{"compound": "Heusler Ni2MnSn", "system": "(110)-oriented surface", "method": "PET-MAD", "MLIP molecular adsorption energy of CO (MLIP-relaxed structures) [eV]": -2.60}
{"compound": "Ca6As2Se3", "space_group": "C2/m, #12", "system": "(10-1)-oriented surface", "method": "PET-MAD", "MLIP molecular adsorption energy of CO (MLIP-relaxed structures) [eV]": -0.57}